MgBe2Te3 (space group Cc), Be vacancy, site 4a at 0.5 0.24 0.99, in the growth that favours it most
functional: r2SCAN+rVV10 with HSE06 band edges
remark: further charges may be stable
defect formation enthalpy with the Fermi energy at midgap: 0.61 eV

Ru2Ge3 (space group Pbcn), interstitial H, in the growth that favours it most
functional: r2SCAN with HSE06 band edges
defect formation enthalpy with the Fermi energy at midgap: 1.43 eV

Ba<sub>3</sub>MgSb<sub>2</sub>O<sub>9</sub> (space group P6<sub>3</sub>/mmc), Mg vacancy defect, growth conditions giving the lowest defect formation energy
functional: r2SCAN with HSE06 band edges
defect formation enthalpy with the Fermi energy at midgap: 1.37 eV

C13H20N2O (space group P-1), H vacancy, site 2i at 0.09 0.23 0.51, in equilibrium with the phases into which the crystal would decompose
functional: r2SCAN+rVV10 with HSE06 band edges
defect formation enthalpy with the Fermi energy at midgap: 1.41 eV